Simulation summary

Within DFT-PBEsol, MgPbF6 [R-3] is found to have a static dielectric constant ε_0 of 6.0.
Ca4N2HI [R-3m] was studied in DFT-PBEsol, where its static dielectric constant ε_0 equals 16.2.
Within DFT (r2SCAN), wurtzite magnesium telluride (-1% uniaxial strain along [11-20]) is found to have a static dielectric constant ε_0 of 7.3. As measured, unstrained MgTe (β, wurtzite, P63mc) has a static permittivity of 6.1.
KSr2InBr6 [R3] was studied in DFT-PBEsol, where its static dielectric constant ε_0 equals 8.1.
Within r²SCAN+D3(BJ)-ATM, ZnInGaSe4 [I-4] is found to have a static dielectric constant ε_0 of 10.2.
Within N12, RbK2LaBr6 [R3] is found to have a static dielectric constant ε_0 of 5.9.
Within DFT (r2SCAN), Ba2MgCdZn2Se6 [C2/m] is found to have a static dielectric constant ε_0 of 15.3.
Within DFT-PBEsol, SrCd2F6 [P-31m] is found to have a static dielectric constant ε_0 of 7.7.
CsNa2BiBr6 [R3] (+2.4% biaxial strain in the (0001) plane) was studied in DFT-PBEsol, where its static dielectric constant ε_0 equals 8.7.
Within DFT-PBEsol, ScBS3 [R-3c] is found to have a static dielectric constant ε_0 of 18.3.
InGa3Te4I4 [P1] was studied in r²SCAN+D3(BJ) (remark: doubtful), where its static dielectric constant ε_0 equals 8.2.
Zn3SSeTe [Imm2] was studied in DFT-PBEsol (remark: doubtful), where its static dielectric constant ε_0 equals 10.7.
Within DFT-PBEsol, Ga3PAs2 [Imm2] (remark: doubtful) is found to have a static dielectric constant ε_0 of 14.7.
CsGaBr3 [C2/m] was studied in DFT-PBEsol, where its static dielectric constant ε_0 equals 5.7.
LaAgOSe [P4/nmm] (-1% uniaxial strain along [001]) was studied in DFT (r2SCAN), where its static dielectric constant ε_0 equals 21.5.
Within DFT-PBEsol, ScInN2 [Cm] is found to have a static dielectric constant ε_0 of 12.9.
Fr2CaTe2 [Ibam] was studied in DFT (r2SCAN), where its static dielectric constant ε_0 equals 7.8.
Within DFT (r2SCAN), BaSr2In4O9 [R32] is found to have a static dielectric constant ε_0 of 18.8.
Within DFT-PBEsol, ZrIrSb [F-43m] is found to have a static dielectric constant ε_0 of 22.2.
Within DFT (r2SCAN), Sn3AsO4F3 [R3] (on the lattice of Sn3PO4F3) is found to have a static dielectric constant ε_0 of 17.5.
CaBiAsO6 [P312] was studied in DFT-PBEsol, where its static dielectric constant ε_0 equals 12.0.
Within DFT (r2SCAN), ZnPbF6 [R-3] is found to have a static dielectric constant ε_0 of 7.3.
Pb2Zn2Se3Te [C2] was studied in DFT (r2SCAN), where its static dielectric constant ε_0 equals 13.1.
CsLi2Sb [R-3m] was studied in DFT-PBEsol (remark: doubtful), where its static dielectric constant ε_0 equals 13.8.
Li7O2Cl3 [I4/mmm] (at 1.5 GPa) was studied in DFT (r2SCAN), where its static dielectric constant ε_0 equals 14.8.
BaSr2CaSe4 [Cmmm] (+1.5% biaxial strain in the (010) plane) was studied in DFT (r2SCAN), where its static dielectric constant ε_0 equals 11.9.
Cu2CdTiS4 [I-42m] was studied in DFT-PBEsol (remark: doubtful), where its static dielectric constant ε_0 equals 14.7.
Within DFT-PBEsol, InCdGaF6 [P312] (+1.2% biaxial strain in the (0001) plane) is found to have a static dielectric constant ε_0 of 11.4.
Within DFT-PBEsol, AlIn3Ga2As2P4 [C2] (remark: doubtful) is found to have a static dielectric constant ε_0 of 14.2.
Within DFT-PBEsol, ordered Mg0.6Zn0.4Se [I-4m2] (+3% uniaxial strain along [110], other dimensions held) is found to have a static dielectric constant ε_0 of 8.7.
Sr3SSe2 [P-3m1] (at 2 GPa) was studied in r²SCAN+D3(BJ), where its static dielectric constant ε_0 equals 9.7.
Within DFT-PBEsol, MgZn5S5Se [P3m1] is found to have a static dielectric constant ε_0 of 8.9.